Computed values

amorphous Ga-Zn oxide (Ga:Zn = 1:2), O atom (bonded to 1 Ga and 3 Zn; 3.72 Å from the defect) at an O vacancy (charge +2; the missing O was bonded to 3 Zn; nearest metals Zn at 1.8 Å, Zn at 1.9 Å, Ga at 3.0 Å, Ga at 3.1 Å and Ga at 3.2 Å); HSE06 on r2SCAN geometries (remark: such values missed their lab check; a learned potential made the glass; includes a lasting rearrangement of the glass); ¹⁷O quadrupole coupling constant (C_Q) -2.95 MHz
wurtzite ZnO:Ce with 4.17% cation-site substitution and 4.17% of cation sites vacant for charge compensation, unstressed, disorder represented by a single Zn44Ce2O48 quasirandom cell; DFT-LDA (remark: not checked against measurements); lattice parameter a 3.179 Å; unit-cell dimension along the c axis 5.183 Å
pristine monoclinic HfO2(001), surface Hf atom (bonded to 5 O, and to F of the adsorbate; 0.9 Å below the adsorbate-free surface's top heavy atom; Hf-O 1.92 to 2.41 Å, Hf-adsorbate F 2.08 Å) beside reacted hexafluorobutadiene (split into C4F4 (on Hf and O) and 2 × F (on Hf)), surface coverage 0.95 nm⁻²; HSE06 ΔSCF on r2SCAN+rVV10 geometries (remark: its lab check passed, but had no case like this; the surface is metastable, as it has a lower form; its calibration, in a metal, may not carry over; other products may be lower; less sure for a transition metal in a compound); Hf 4f7/2 core-level binding energy (CLBE, from the surface's pre-adsorption vacuum level, aligned to one measured peak) 22.45 eV
quartz (silicon dioxide) (space group P3_221, #154), Ga_Si–Cu_i center, charge -1, spin 1/2, about C1 symmetry, nucleus: O with 2 Si at 1.61 to 1.69 Å, 2.77 Å from the atom with the most spin; HSE06 hybrid DFT (remark: this charge is never the stable one); ¹⁷O Fermi contact term -94.7 MHz; ¹⁷O anisotropic HFCC A_aniso (A∥ = A_iso + 2A_aniso) -18.2 MHz; ¹⁷O NQCC -4.81 MHz; EFG asymmetry parameter η 0.34; local spin population from Voronoi analysis 0.119 electrons; Ns↑ − Ns↓ in the atom's PAW sphere 0.010 electrons
H-terminated Si(100)-(2×1) (one H per dimer atom), C atom (in C5H7CuO2; bonded to O and 2 C; one of 2 alike) of the adsorbed product of the step Si-H* + Cu(acac)2 → Si-Cu(acac)* + Hacac, surface coverage 0.85 nm⁻²; PBEsol ΔSCF on r2SCAN+rVV10 geometries (remark: not checked against measurements; the product may have lower forms; less sure, as electrons probably drifted into a level that the hole pulls down); C 1s core-level shift with respect to C bound to 4 H atoms in gaseous CH4 0.25 eV
polar orthorhombic (Pca21) ZrO2 with Sn on 6.25% of the cation sites, clamped to the polar phase's (111) plane at 0% biaxial strain, in its own lowest orientation, one quasi-random Zr30Sn2O64 cell; DFT-LDA (remark: not checked against measurements); total energy relative to the ferroelectric orthorhombic (Pca2_1) film 0.0 meV per formula unit
C-type yttrium(III) oxide, Ca_Y, on Y bonded to 6 O at 2.28 Å on average, magnetization 2 μB per cell at charge +1 and 1 μB per cell at charge 0; HISS (remark: the same atoms are lower as another defect); ΔQ (+1/0) 2.90 amu^½ Å; largest single-atom relaxation between charge states +1 and 0 0.16 Å
amorphous In-Ga-O with In:Ga = 3:1, O atom (neighbours Ga at 1.82 Å (which has 4 O), Ga at 1.84 Å (5 O), In at 2.14 Å (6 O)), defect-free, melt-quenched sample 7; LAK ΔSCF on r2SCAN geometries (remark: not checked against measurements; a learned potential made the glass); O 1s core-level shift (CLS) from the mean O binding energy in the pristine film 0.00 eV
CdF2(111), reaction CdI2* → Cd vacancy + CdI2(g) at a top Cd atom (originally bonded to 7 F), 1.50 nm² cell; RPBE//r2SCAN+rVV10 (remark: not checked against measurements; a state may be metastable); desorption energy of the etching product 1.64 eV
clean hexagonal La2O3(0001), Cl atom (in ClF; bonded to F, and to La of the surface) of reacted ClF3 (split into ClF (on La) and 2 × F (on La)), surface coverage 0.83 nm⁻²; r2SCAN+rVV10 (remark: other products may be lower); length of the Cl–F bond 1.70 Å; chlorine–lanthanum bond distance to the surface 3.39 Å; height relative to the topmost heavy atom of the surface before adsorption 1.9 Å
bare θ-TaN(0001), ending in Ta, surface Ta atom (bonded to 3 N and H, and to C and Si of the adsorbate; level with the adsorbate-free surface's top heavy atom; one of 2 alike) beside reacted SiMe3Cl (split into C2H6Si (on Ta), CH3 (on Ta) and Cl (on Ta)), surface coverage 1.12 nm⁻²; r2SCAN ΔSCF on r2SCAN+rVV10 geometries (remark: its lab check passed, but had no case like this; the surface is metastable, as it has a lower form; its calibration, in a metal, may not carry over; other products may be lower); Ta 4f7/2 BE (vs. EF, one-point calibration to experiment) 22.73 eV
amorphous In-Zn oxide (In:Zn = 2:1), In atom (bonded to 6 O; 2.82 Å from the defect) at interstitial H (charge -1; as a hydroxyl; nearest metals Zn at 2.1 Å, Zn at 2.4 Å, In at 2.7 Å, In at 2.8 Å and In at 2.9 Å); LAK on r2SCAN geometries (remark: such values missed their lab check, which had only other elements; a learned potential made the glass; it may ionize in a larger cell; metals trap two of the electrons, and in HSE06 such forms are almost never as stable as charge +1; the sign means little, as η is near 1); ¹¹⁵In quadrupolar coupling constant C_Q -185 MHz